Hf4S5Se3 (Cm), sheet, 1 layer | vdW-DF-cx | electron affinity: 5.19 eV
As2Te3, sheet | optB86b-vdW | electron affinity: 4.36 eV